DFT results

the Wannier-Mott model (on r2SCAN's masses and permittivity) run on antifluorite K2Se finished: binding energy of the exciton by the Wannier-Mott model = 0.440 eV, radius of the exciton by the Wannier-Mott model = 5.3 Å
the Wannier-Mott model (on r2SCAN's masses and permittivity) run on Al2H3F3 (R32) finished: binding energy of the exciton by the Wannier-Mott model = 0.654 eV, radius of the exciton by the Wannier-Mott model = 4.2 Å